Within DFT (r2SCAN), YbAgAuSi<sub>2</sub> in I-4m2 is found to have a formation enthalpy of -0.47 eV atom⁻¹.
Sr<sub>3</sub>Mn<sub>2</sub>TaO<sub>9</sub> in P-3m1 was studied in r2SCAN+U, where its mean atomic volume equals 12.0 A^3/atom.
La2GaSn in Amm2 was studied in DFT (r2SCAN), where its magnitude of m<sub>s</sub>(La) with SOC equals 0.18 Bohr magnetons and its total spin mag. moment incl. SO coupling equals 1.02 μB per formula unit.
Within DFT (r2SCAN), NH<sub>4</sub>YbP<sub>2</sub>O<sub>7</sub> in P2<sub>1</sub>/c is found to have a formation enthalpy of -2.02 eV atom⁻¹.
Y<sub>2</sub>IrPtGa<sub>4</sub> in Amm2 was studied in DFT (r2SCAN), where its Y 4d PDOS at E<sub>F</sub> (states/eV/Y atom) equals 0.67, its Ir 5d PDOS at E<sub>F</sub> (states/eV/Ir atom) equals 0.48, its Pt 5d PDOS at E<sub>F</sub> (states/eV/Pt atom) equals 0.21, its Ga 4s PDOS at E<sub>F</sub> (states/eV/Ga atom) equals 0.034 and its Ga 4p PDOS at E<sub>F</sub> (states/eV/Ga atom) equals 0.33.
La<sub>3</sub>ZnAl<sub>2</sub> in P-3m1 was studied in DFT (r2SCAN), where its electric field gradient V<sub>zz</sub> at Zn equals 0.39 ×10²¹ V/m², its electric field gradient asymmetry η at the zinc nucleus equals 0.00, its magnitude of e²qQ/h at the Zn site equals 1.15 MHz and its highest NQR transition frequency for Zn equals 0.344 MHz.
Within DFT (r2SCAN), NbMoPt<sub>6</sub> in Pmm2 is found to have an interband contribution to ε<sub>2</sub> at 0.5 eV of 49, an interband contribution to ε<sub>2</sub> at 0.75 eV of 50, an interband contribution to ε<sub>2</sub> at 1 eV of 44, an interband contribution to ε<sub>2</sub> at 1.25 eV of 42, an interband contribution to ε<sub>2</sub> at 1.5 eV of 38 and an interband contribution to ε<sub>2</sub> at 2 eV of 36.
Within DFT (r2SCAN), ZnBeGe<sub>2</sub>N<sub>4</sub> in I-4 is found to have a C11 of 295 GPa, a C12 of 138 GPa, a C13 of 148 GPa, a C33 of 314 GPa, a C44 of 172 GPa and a C66 of 164 GPa.
Within DFT (r2SCAN), AlMo<sub>4</sub>Te<sub>4</sub>Se<sub>4</sub> in F-43m is found to have a distance between the nearest molybdenum and selenium atoms of 2.48 Å and a distance between the nearest aluminum and tellurium atoms of 2.55 Å.
Within hybrid DFT (HSE06), LiTlVI<sub>6</sub> in C2 is found to have a calculated bandgap energy of 0.00 eV.
BaPtBiSb in Cmcm was studied in r2SCAN+rVV10, where its ⟨q<sub>Bader</sub>⟩(Ba) equals 1.29 e, its ⟨q<sub>Bader</sub>⟩(Pt) equals -1.04 e, its ⟨q<sub>Bader</sub>⟩(Bi) equals -0.53 e and its ⟨q<sub>Bader</sub>⟩(Sb) equals 0.27 e.
Within DFT (r2SCAN), La<sub>2</sub>Rh<sub>3</sub>PdP<sub>4</sub> in P-4m2 is found to have a mean atomic volume of 17.2 A^3/atom.
Within DFT (r2SCAN), VMn2CoIr2Ga2 in P-4m2 is found to have an unscreened free-electron (Drude) plasma energy of 3.47 eV, a smallest principal Drude plasma energy ħω_p of 3.05 eV, a first (lowest) plasmon energy of 19.57 eV, a solar absorptance α<sub>s</sub> (opaque) of 48 %, a daylight transmittance of a 10 nm film of 22 % and a width of the hyperbolic region of 0.00 eV.
Zr<sub>3</sub>NiGa<sub>3</sub> in C2/m was studied in DFT (r2SCAN), where its unscreened plasma frequency equals 2.56 eV, its rms band velocity at the Fermi level equals 2.73 ×10⁵ m/s, its ρ<sub>0λ</sub> product equals 22.7 ×10⁻¹⁶ Ω m², its plasma frequency along the direction where it is lowest equals 1.94 eV, its ħω_p (max) equals 2.89 eV and its electrical resistivity times electron mean free path (ρ·λ) for transport along the best axis equals 18.9 ×10⁻¹⁶ Ω m².
FrTcF<sub>6</sub> in R-3m was studied in DFT (r2SCAN), where its average Bader volume of Fr equals 40.4 Å^3, its average Bader volume of Tc equals 9.2 Å^3 and its average Bader volume of F equals 17.3 Å^3.
Within DFT (r2SCAN), MgCoRuP<sub>2</sub> in I-4m2 is found to have an unscreened free-electron (Drude) plasma energy of 3.71 eV, a first (lowest) plasmon energy of 21.35 eV, a solar absorptance α<sub>s</sub> (opaque) of 50 %, a daylight transmittance of a 10 nm film of 28 %, a width of the hyperbolic region of 0.00 eV and a mean interband ε″ (800–2500 nm) of 22.